Calculated properties

diffusion of the N vacancy along the Σ13 (320)[001] symmetric tilt grain boundary in rock-salt TiN; DFT (PBEsol) (remark: not checked against measurements); defect segregation energy with respect to bulk TiN (negative = bound) -0.40 eV